Computed values

iridium gallium phosphide (Ir<sub>3</sub>Ga<sub>3</sub>P<sub>4</sub>) in Im-3m, #229 by r2SCAN meta-GGA → incompressibility 178 GPa
CuBe2 in Fd-3m by r2SCAN meta-GGA → incompressibility 146 GPa
triclinic BaGa3AlThN6 in No. 1 by DFT (PBEsol) → incompressibility 137 GPa
calcium copper oxide (Ca<sub>3</sub>Cu<sub>2</sub>O<sub>5</sub>) in Immm, #71 by r²SCAN+U → incompressibility 128 GPa